compound; symmetry; functional; N(E) within ~0.4 eV of E_F [states/eV per atom]
cobalt platinum palladium silicide (Co₂PtPdSi₂); P4̄m2; WC; 0.535